DFT results

Q: What does rev-vdW-DF2 give for the reaction HCl* → Cl* + H* on Si-terminated tetragonal WSi2(112) precovered with 7.2 N per nm² (1.24 nm² cell) (remark: the saddle has no imaginary mode on a rigid slab; the surface itself rearranges)?
A: The stretched Cl-H bond length in the TS geometry (bond breaking) is 1.38 Å, the net Bader charge of the adsorbate at the transition state is -0.12 e and the ZPVE correction to the forward barrier height is -0.05 eV.